Crystal  Symmetry  Case  Theory  Result
triclinic CuP4S3Br  P-1  -  r²SCAN+rVV10  K_0 16 GPa
KZnAsO4  I-4  -  DFT-r2SCAN  magnetic moment 0.00 μB/atom
monoclinic HfTi5C5  C2/m  -  r²SCAN+DMFT at 600 K with a fixed double counting, paramagnetic  gap in the paramagnetic DMFT spectral function 0.0 eV; DMFT mass renormalization 1.11; DMFT Sommerfeld coefficient per mole of formula units 9.7 mJ/(mol K²); maximum root-mean-square z component of the instantaneous local moment in DMFT 1.51 μ_B; largest long-time local moment (z component, paramagnetic DMFT) 0.08 μ_B
tetragonal TcNi  P4/mmm  (201) surface  DFT-r2SCAN  surface energy σ 2.66 J/m2